{"formula": "lutetium titanium oxide Lu₂TiO₅", "sg": "Ama2, No. 40", "xc": "r2SCAN meta-GGA", "theoretical electronic band gap [eV]": 3.45}
{"formula": "La8 O26 Si5 Sn1 Sr2", "sg": "P1, No. 1", "xc": "HSE06 hybrid DFT", "theoretical electronic band gap [eV]": 5.22}